First-principles data

## amorphous In-Ga-Zn oxide (In:Ga:Zn = 4:2:3), O atom (bonded to 1 In, 1 Ga and 1 Zn; 1.96 Å from the defect) at interstitial H (charge +1; as a hydroxyl; nearest metals Zn at 2.5 Å, In at 2.6 Å, In at 2.9 Å, In at 3.1 Å and Ga at 3.2 Å)
DFT-r2SCAN results
remark: such values missed their lab check; a learned potential made the glass
electric quadrupole coupling constant C_Q of the O-17 nucleus: 4.01 MHz
electric field gradient asymmetry parameter: 0.73

## an adlayer of CuCp on Cu(111), 1.41 nm² cell
rev-vdW-DF2 results
work function at a coverage of 0.7 per nm²: 4.82 eV
Δq_Bader per adsorbate (mean, negative for electron gain) at 0.7 nm⁻²: 0.02 e
work function at a coverage of 1.4 per nm²: 4.47 eV
Δq_Bader per adsorbate (mean, negative for electron gain) at 1.4 nm⁻²: -0.07 e
work function at a coverage of 2.1 per nm²: 4.30 eV
Δq_Bader per adsorbate (mean, negative for electron gain) at 2.1 nm⁻²: -0.11 e

## gas-phase ion-pair formation e⁻ + Ru(PhEt)(cod) → Ru(PhEt)⁻ + cod⁺ + e⁻, PhEt: ethylbenzene, cod: 1,5-cyclooctadiene
ωB97M-V//ωB97X-D3(BJ) results
remark: not checked against measurements
thermochemical threshold Eth(0 K): 11.86 eV

## AlMe2Cl adsorbed on fluorinated α-Al2O3(0001), with 5.1 terminal F and 5.1 bridging F per nm², coverage 0.73 per nm², intact
rev-vdW-DF2//r2SCAN+rVV10 results
remark: not checked against measurements
E(adsorbate/surface) − E(surface) − ½E([AlMe2Cl]2): -0.91 eV

## low-density non-crystalline InGaZnO4 (mass density 5.24 g/cm³), 10 non-hydroxyl O atoms (those within 4 Å of the defect) at interstitial H (charge -1; as a hydroxyl; nearest metals In at 2.5 Å, In at 2.7 Å, Zn at 2.8 Å, In at 2.8 Å and In at 3.1 Å)
DFT-r2SCAN results
remark: not checked against measurements; a learned potential made the glass; metals trap two of the electrons, and in HSE06 such forms are almost never as stable as charge +1; includes a lasting rearrangement of the glass; without the cell's charged background, about 0.2 eV higher per unit of positive charge
average initial-state O 1s BE shift vs. the same atoms in the defect-free cell: -0.20 eV

## (2×1)-reconstructed Si(100) with one H on every dimer atom after H→F exchange of 0.8 per nm², reaction H(surface) + HF(g) → F(surface) + H2(g), 1.18 nm² cell
rev-vdW-DF2//r2SCAN+rVV10 results
remark: r2SCAN+rVV10 missed its lab check on metals
average reaction energy from zero to this coverage: -0.98 eV

## the reaction MoCp(CO)2(NO)* + O* → MoCp(CO)(NO)* + CO2* on Mo(110)
harmonic transition-state theory on optB88-vdW//rev-vdW-DF2 results
remark: the same calculation in rev-vdW-DF2 missed its lab check on barriers; only an estimate, as no saddle converged
common logarithm of the rate constant of the forward reaction in s⁻¹ per site, at 200 °C and unit coverages: -10.1
common logarithm of the rate constant of the forward reaction in s⁻¹ per site, at 300 °C and unit coverages: -6.0
common logarithm of the rate constant of the forward reaction in s⁻¹ per site, at 400 °C and unit coverages: -3.0
base-10 logarithm of the per-site reverse rate constant in s⁻¹ at 300 °C and unit coverages: 6.4

## amorphous In-Ga-Zn oxide (In:Ga:Zn = 1:3:2), Zn atom (neighbours O at 1.97, 1.97, 2.01 and 2.04 Å; nearest metal Zn at 3.02 Å; 2.65 Å from the defect) at an O vacancy (charge +2; the missing O was bonded to 1 In, 1 Ga and 1 Zn; nearest metals In at 2.2 Å, Ga at 2.5 Å, Zn at 2.7 Å, Zn at 3.0 Å and Ga at 3.8 Å)
r2SCAN ΔSCF results
remark: not checked against measurements; a learned potential made the glass; includes a lasting rearrangement of the glass; without the cell's charged background, about 0.2 eV higher per unit of positive charge
Zn 2p XPS binding energy shift vs. the mean over Zn atoms in the defect-free film: -0.57 eV

## CH4 on β-Si3N4(0001) with surface coverages of 6.0 OH/nm² and 6.0 NH/nm², coverage 0.67 per nm², intact
r2SCAN+rVV10 results
remark: the surface is metastable, as it has a lower form
closest nonbonded H···H contact between adsorbate and surface: 2.29 Å
largest change in C-H bond length on adsorption: 0.002 Å

## wurtzite zinc(II) oxide, Pt dopant on a Zn site (PtZn), charge +1, spin 1/2, about Cs symmetry, nucleus: O with 4 Zn at 1.97 to 1.98 Å, 5.2 Å from the atom with the most spin, mean of 2 alike
DFT-HSE06 results
remark: rough, as it's sensitive to the k-mesh
¹⁷O A-tensor eigenvalue of smallest magnitude: -2.70 MHz
intermediate-magnitude principal value of the ¹⁷O hyperfine tensor: -2.71 MHz
oxygen-17 hyperfine interaction tensor eigenvalue farthest from zero: -6.14 MHz
core spin-polarisation contribution to A_iso(¹⁷O): 0.85 MHz

## stepped Ir(211) with one Ir atom at a depth of 2.2 Å replaced by Ru
r2SCAN+rVV10 on rescaled rev-vdW-DF2 geometries results
remark: the same calculation in rev-vdW-DF2 missed its lab check on pure metals
Ru-for-Ir substitution energy vs. solid ruthenium and iridium: -0.23 eV
segregation energy relative to the equivalent site 4.6 Å below the surface (negative if this site is favored): -0.05 eV

## bare Co(0001), ordered monolayer of the alcohol C8H18O (R-OH → RO* + ½ H2, R = octyl), 3.81 molecules per nm², 1 per cell
BEEF-vdW on rev-vdW-DF2 geometries results
remark: not checked against measurements; uncertain by about 0.2 μB
change in spin moment of the ferromagnetic slab upon adsorption: 0.1 μB per molecule